Computed values

According to HSE06+D3(BJ), As3PSe6 (Pm) (remark: doubtful) has an electron effective mass of 0.13 m_e.
According to r2SCAN meta-GGA, KTl2InF4 (Pm) has an electron effective mass of 0.62 m_e.
At the DFT (PBEsol) level, Ca2AlGaTa2O10 (C2) shows an electron effective mass of 0.91 m_e.
According to DFT-LDA, K2H2S (C2/c) has an electron effective mass of 0.58 m_e.
According to DFT (PBEsol), NaAlSn2O6 (R3) has an electron effective mass of 0.28 m_e.
According to DFT-LDA, Cs2KInBr2Cl2 (P2/m) has an electron effective mass of 0.61 m_e.
At the DFT (PBEsol) level, CsRbSiH6 (F-43m) shows an electron effective mass of 0.43 m_e.
According to DFT (PBEsol), CdZnSn2O6 (R3) has an electron effective mass of 0.18 m_e.
According to r2SCAN meta-GGA, CaTa2O6 (C2/m) has an electron effective mass of 1.22 m_e.
According to vdW-DF-C09, RbTaF6 (Fm-3m) (remark: doubtful) has an electron effective mass of 7.74 m_e.
At the LAK level, KLiMgTe2 (P3m1) shows an electron effective mass of 0.24 m_e.
According to DFT (PBEsol), BaMgO2 (P4/nmm) has an electron effective mass of 0.51 m_e.
At the N12-SX level, KNa2Au3Sb2 (R-3m) (remark: doubtful: the gap is so narrow that the bands may be inverted) shows an electron effective mass of 0.13 m_e.
According to vdW-DF2, Na2YAsO4 (P2/m) has an electron effective mass of 0.48 m_e.
At the AK13 level, BeZnSi2P4 (I-4) shows an electron effective mass of 0.42 m_e.
At the HSE06 hybrid DFT level, SnSi9 (Imm2) (remark: doubtful) shows an electron effective mass of 0.27 m_e.
At the HSE06 hybrid DFT level, CsZnAs (P-6m2) shows an electron effective mass of 0.10 m_e.
At the r2SCAN+SOC level, B3PAsSb (P3m1) shows an electron effective mass of 0.32 m_e.
At the DFT (PBEsol) level, Li2BaCaAs2 (P-3m1) shows an electron effective mass of 0.42 m_e.
According to TASK, LiClF2 (R-3m) has an electron effective mass of 1.34 m_e.
According to MS1, Ca3SeC3 (Cmmm) has an electron effective mass of 0.43 m_e.
According to DFT (PBEsol), CsAgSnCl6 (P312) has an electron effective mass of 1.09 m_e.
At the r2SCAN+D3(BJ) level, CdY2O4 (Cmcm) shows an electron effective mass of 0.41 m_e.
According to MVS, LiSbTe2 (R-3m) (remark: doubtful) has an electron effective mass of 0.30 m_e.